r²SCAN predicts that lead zirconate (space group Cm) has a mean on-site interatomic force constant (IFC) for Pb of 95 N/m, a mean on-site interatomic force constant (IFC) for Zr of 328 N/m and a mean on-site interatomic force constant (IFC) for O of 156 N/m.
r²SCAN predicts that LaCuGa$_{3}$ (space group I4mm) has a mean on-site interatomic force constant (IFC) for La of 101 N/m, a mean on-site interatomic force constant (IFC) for Cu of 107 N/m and a mean on-site interatomic force constant (IFC) for Ga of 94 N/m.
r²SCAN gives YMoN3 (space group C2/c) a mean on-site interatomic force constant (IFC) for Y of 175 N/m, a mean on-site interatomic force constant (IFC) for Mo of 719 N/m and a mean on-site interatomic force constant (IFC) for N of 266 N/m.
r²SCAN predicts that BaGeIrO$_{6}$ (space group P312) has a mean on-site interatomic force constant (IFC) for Ba of 81 N/m, a mean on-site interatomic force constant (IFC) for Ge of 361 N/m, a mean on-site interatomic force constant (IFC) for Ir of 757 N/m and a mean on-site interatomic force constant (IFC) for O of 228 N/m.